When HfWZr4Ti2N8 [I4/mmm] is calculated with PET-OMat-S (machine-learned potential), the mean atomic volume is 11.3 Å³/atom.
When substitutional Ga on the C site (site 2 of 2) in GeC3O8 [C2] (1 in every 6 substituted) is calculated with r2SCAN, the net spin magnetic moment per cell is 1 Bohr magnetons and the highest spin moment of any atom is 0.169 Bohr magnetons.
When ScCu3In2O6 [C2/m] is calculated with MACE-MPA-0 (machine-learned potential), the lowest ω_opt(Γ) (< 0 if imaginary) is 64.38 cm⁻¹.
In experiments on SiO2 (P41212), the formation enthalpy is -909 kJ/mol (α-cristobalite, 298 K). When alpha-cristobalite SiO2 [P41212] is calculated with PBEsol, the E_form is -2.77 eV per atom.
We ran PBEsol on substitutional O on the N site (site 2 of 3) in B6N5P [R3] (1 in every 20 substituted) and found that its net spin magnetic moment per cell is 0.999 Bohr magnetons and its highest spin moment of any atom is 0.366 Bohr magnetons.
We ran SevenNet-0 (machine-learned potential) on Ag substituting for Rh in B2 FeRh [Pm-3m] (1 in 16) and found that its substitution energy is 1.06 eV.
We ran PBEsol on Ga2Al2N3P [P3m1] and found that its unit cell dimension a is 3.296 Å and its cell length c is 11.00 Å.
When the (0 1 0) surface plane of InGa4As3Sb2 [Imm2] (film 4.3 angstroms in thickness) is calculated with PBE, the conduction band minimum below the vacuum level is 4.06 eV.
When CaMgRh4O8 [F-43m] is calculated with LDA, the direction-averaged hole mass mh (harmonic mean) is 3.021 m₀.
When a neutral Pd monovacancy in kotulskite (PdTe) (supercell of 32 atoms, under palladium-rich conditions) is calculated with PBEsol, the formation energy is 0.53 eV.
When a neutral S vacancy in TaWSSe3 [P3m1] (24-atom cell, from the pure elements) is calculated with r2SCAN+D3(BJ), the formation energy is 4.13 eV.
We ran MACE-MPA-0 (machine-learned potential) on the neutral C interstitial in hexagonal Ta5Si3 [P6_3/mcm] (supercell of 32 atoms, under tantalum-rich conditions) and found that its formation energy is -1.71 eV.
We ran r2SCAN on Na3BN2 [P21/c] and found that its theoretical widest band gap in the vicinity of the Fermi level is 2.254 eV and its theoretical E_gap (HOMO-LUMO) is 2.254 eV.
When the (010) surface of Ta3CN2 [Amm2] (9.2 Å film) is calculated with LDA, the work function Φ is 4.52 eV.
When SrZrPd2Sb2 [R3m] is calculated with SevenNet-0 (machine-learned potential), the GH is 19.16 GPa, the Young's modulus (Voigt–Reuss–Hill average) is 51.74 GPa, the elastic stiffness c11 is 99.55 GPa, the elastic stiffness c12 is 57.39 GPa, the elastic stiffness c13 is 41.97 GPa and the elastic stiffness c33 is 61.49 GPa.
We ran PBE on the (10-10) surface plane of Mg5Au [R32] (film 6.2 angstroms in thickness) (remark: doubtful) and found that its N(E) within ~0.2 eV of EF is 0.396 states/eV per atom.
When VMnCrAlO6 [R3] is calculated with PBE, the mass density is 4.732 g/cm³, the average nearest-neighbour interatomic distance is 1.928 Å, the unit cell dimension a is 5.014 Å, the cell length c is 13.58 Å, the average distance between Cr and its 6 nearest neighbours is 2.002 Å and the average distance between Mn and its 6 nearest neighbours is 2.096 Å.
In experiments on bulk Sb2Te3 (R-3m), the band gap is 0.3 eV (300 K). We ran HSE06 on a sheet of Sb2Te3 [R-3m] (1 layer) and found that its theoretical electronic band gap is 1.02 eV.
We ran PBE+D4 on a free-standing 2D crystal of tolbachite (CuCl2) (3-layer) and found that its magnetic moment per atom is 0.33 μ_B/atom.
We ran PBEsol on substitutional Nb on the Ta site (6-fold site) in MgTiTa2O8 [P2] (1 in every 4 substituted) and found that its substitution energy is 0.67 eV.
We ran r2SCAN on a neutral Ni-on-Si antisite (next to 1 Co and 3 Ni) in CoNiSi4 [P-1] (36-atom cell, from the pure elements) (remark: doubtful: it includes the strain energy of another functional's geometry) and found that its formation energy is 1.00 eV.
We ran PBEsol+D3(BJ) on face-centered cubic Au and found that its N(E) within ~0.2 eV of EF is 0.282 states/eV per atom and its mean Fermi speed is 13.43 10⁵ m/s.
We ran PBE on the (1 1 0) surface plane of HfCu [Pm-3m] (film 4.5 angstroms in thickness) and found that its N(E) within ~0.2 eV of EF is 1.476 states/eV per atom.
When the neutral Ti self-interstitial in TiP2S6 [Fdd2] (36-atom supercell, referenced to the pure elements) is calculated with PET-OMat-S (machine-learned potential), the formation energy is -0.46 eV.